First-principles data

When the neutral H interstitial (H_i) in Si5C4Ge in Cm, no. 8 (30-atom cell, from the pure elements) is calculated with DFT (PBE), the formation enthalpy is 0.64 eV.
We ran DFT (PBE) on a neutral H interstitial in CdZnSSe in P3m1 (36-atom cell, from the pure elements) and found that its formation enthalpy is 1.84 eV.
When the neutral Li interstitial (Li_i) in Zn2CdMgO4 in Pm, no. 6 (32-atom cell, from the pure elements) is calculated with MACE-MPA-0 (machine-learned potential), the formation enthalpy is -0.50 eV.
We ran DFT (PBE) on a neutral vacant O site (VO) in cubic perovskite strontium titanate (40-atom cell, from the pure elements) and found that its formation enthalpy is 5.20 eV.